First-principles data

## fivefold-coordinated site on ScF<sub>3</sub>(100), reaction Sc* + 3 F* + 2 Htfac(g) → Sc vacancy + ScF(tfac)2(g) + 2 HF(g) (tfac = trifluoroacetylacetonate) at a top Sc atom (originally bonded to 5 F), simulation cell with a 1.62 nm² cross-section parallel to the surface
ωB97M-V//r2SCAN+rVV10 results
remark: r2SCAN+rVV10 missed its lab check on which materials etch; includes a rearrangement of the surface; the vacancy's form may be peculiar to r2SCAN+rVV10
net reaction energy per atom removed: 4.11 eV

## wurtzite GaN (space group P6<sub>3</sub>mc, #186), Li<sub>Ga</sub>, neutral charge state, spin moment 2 μ<sub>B</sub>, defect density 1×10²⁰ cm⁻³, within the RTA at 300 K
r2SCAN + T-matrix and Boltzmann transport results
remark: this method missed its lab check; leaves out scattering by the defect's spin or reorientation; the change in the bonds probably reaches beyond the atoms calculated; sensitive to a small gap between the defect's levels
50% accumulation frequency of the lattice thermal conductivity: 2.0 THz
phonon mean free path at 50% cumulative thermal conductivity: 650 nm

## HCl on the Al/Rh-terminated (110) surface of RhAl at an initial O coverage of 8.9 atoms nm⁻², 1.01 nm² of surface per periodic cell
rev-vdW-DF2 results
remark: this method missed its lab check on clean surfaces; the surface itself rearranges; an adsorbed state may be short-lived; only a state on top of the layer, and a chemisorbed one may have been missed; may include a further rebuilding of the surface
surface binding energy of the adsorbate, E<sub>b</sub> (negative if bound): -0.38 eV

## 4H-SiC (space group P63mc), Ir on Si's site, 4H polytype, charge -2, spin 3/2, on the hexagonal site of Si, about C3v symmetry, nucleus: Si with 4 C at 1.83 to 1.90 Å, 3.07 Å from the atom with the most spin, mean of 6 alike
PBEsol on HSE06 geometries results
remark: the isotropic part lacks core polarization
isotropic HFCC of ²⁹Si: -6.41 MHz
anisotropic ²⁹Si hyperfine constant b (A∥ = a + 2b): -0.22 MHz

## Ni(tmeda)Cl2 adsorbed on Al-terminated Ni2Al3(10-11), tmeda: tetramethylethylenediamine
rev-vdW-DF2 results
longest Ni-Cl bond length in the adsorbate: 2.54 Å

## Mg diffusion along the Σ17 (410)[001] symmetric tilt grain boundary in fcc Cu
r2SCAN meta-GGA results
remark: this method missed its lab check
relative energy of substitutional Mg, referenced to the most stable Mg state there: 0.00 eV
ΔE(Mg_Cu–V_Cu) vs. the lowest-energy Mg configuration there: 0.45 eV
energy of the Mg interstitial/interstitialcy relative to the lowest-energy Mg configuration there: 0.35 eV

## Al<sub>0.75</sub>Sc<sub>0.25</sub>N:Mg,Zr (4.17 and 4.17 cat%, respectively), layered hexagonal structure with the layers fixed flat, fully relaxed, single Al<sub>32</sub>Sc<sub>12</sub>Zr<sub>2</sub>Mg<sub>2</sub>N<sub>48</sub> SQS
DFT-LDA results
remark: not checked against measurements
cell length a: 3.406 Å
c: 4.239 Å

## W/o-HfO<sub>2</sub>/W stack in short circuit ((001)-oriented Pca2_1 film, (110)-oriented metal), 8 cation planes thick, bcc W strained to fit the film, abrupt single-domain model, polarization counted from cubic fluorite, with 1/2 O removed and 1/2 N added for each outermost cation at its top interface, polarized toward the top interface, planes counted from the interface that the polarization points away from
r2SCAN+rVV10 results
remark: not checked against measurements
average cation Bader charge in cation layer 1: 2.43 e
average cation Bader charge in cation layer 2: 2.66 e
average cation Bader charge in cation layer 3: 2.66 e
average cation Bader charge in cation layer 4: 2.66 e
average cation Bader charge in cation layer 5: 2.66 e
average cation Bader charge in cation layer 6: 2.65 e

## B<sub>2</sub>Nb (space group P6/mmm, #191), Al<sub>Nb</sub>
r2SCAN meta-GGA results
Al Bader charge: 2.44 e
local magnetic moment on Al: 0 μ_B
V<sub>rel</sub>: -2.4 Å^3
nearest Al–B separation: 2.41 Å
nearest Al–Nb separation: 3.10 Å

## a-In-Zn-O (cation ratio In:Zn = 1:2), O atom (bonded to 2 In and 2 Zn; 2.92 Å from the defect) at an O vacancy holding one H (charge +1; as H on metal; the missing O was bonded to 2 In and 2 Zn; nearest metals Zn at 2.0 Å, In at 2.1 Å, Zn at 2.1 Å, In at 2.5 Å and Zn at 2.9 Å)
LAK on r2SCAN geometries results
remark: such values missed their lab check; a learned potential made the glass
electric quadrupole coupling constant C_Q of the O-17 nucleus: 2.79 MHz

## GaInO<sub>4</sub>Zn, recoiling O atom, layered, Ga/Zn ordered, cell edges b < a < c, bound to 1 Ga and 3 In, 182 atoms in the cell, 0 K, PKA direction [-1 0.49 -0.37] (60° from the nearest bond direction), aimed 0.8 Å wide of the Zn atom 3.7 Å ahead, one 20.6 eV recoil trajectory
r2SCAN molecular dynamics results
remark: may be off, as a trajectory didn't conserve energy well
PKA kinetic energy at t = 314.73 fs: 0.03 eV
PKA kinetic energy at t = 468.48 fs: 0.08 eV
PKA kinetic energy at t = 700.97 fs: 0.04 eV

## C<sub>2</sub>H<sub>4</sub> adsorbed on hydroxylated wurtzite ZnO(0001) with 5.6 bridging OH per nm², coverage 0.92 × 10¹⁴ cm⁻², molecular state
r2SCAN+rVV10 results
remark: the slab has an unscreened polarization field; a bond of the surface opens
shortest bond length between an C atom of the adsorbate and an Zn atom of the surface: 2.01 Å
shortest bond length between an C atom of the adsorbate and an O atom of the surface: 1.45 Å
largest adsorption-induced change in C-C bond length: 0.194 Å
largest adsorption-induced change in C-H bond length: 0.016 Å

## C (space group Fd-3m, #227), nearest-neighbor S<sub>C</sub>–N<sub>C</sub> pair, charge 0, spin 1/2, about Cs symmetry, nucleus: S with 3 C at 1.67 to 1.77 Å, part of the defect and with the most spin
PBEsol on HSE06 geometries results
remark: this charge is never the stable one; the isotropic part lacks core polarization
A<sub>iso</sub>(³³S): 2.52 MHz
uniaxial hyperfine constant (A∥ − a)/2 of sulfur-33: 17.3 MHz

## the reaction SiHOC(CH3)(CHC(CH3)(O))* → acac* + SiH* on Ir(100), acac: acetylacetonate
RPBE//rev-vdW-DF2 results
remark: not checked against measurements
energy of reaction with all species adsorbed separately: -0.63 eV

## SiH<sub>3</sub>SiHSiH<sub>3</sub> adsorbed on Ni-terminated δ-Ni<sub>2</sub>Si(100) (axes b < a < c) precovered with 2.9 PF<sub>3</sub> per nm², 1.05 nm² of surface per periodic cell
optB88-vdW//rev-vdW-DF2 results
remark: the same calculation in rev-vdW-DF2 missed its lab check on clean surfaces; the layer rearranges into a higher form than its reference, and a lower one may exist; an adsorbate has partly split
formation energy ΔE<sub>f</sub> with respect to gaseous SiH<sub>4</sub> and H<sub>2</sub>: -2.57 eV

## wet chemical oxidation of the Ga-As bond in GaAs (cluster model GaCl<sub>2</sub>(H<sub>2</sub>O)-AsH<sub>2</sub>) by aqueous Br<sub>2</sub>, extra explicit H2O: 3, etchant: 1 mol/L, reaction type: multistep oxidation
B3LYP-D4/C-PCM results
remark: this method missed its lab check; the metal has fewer neighbors than in many solids, so may react far more easily than its film; the metal may hold too few waters; ωB97M-V's barriers on metals are below measured ones
ΔG(lower → upper point) at T = 25 °C using the barrier-determining pair from ωB97M-V: 7.1 kJ/mol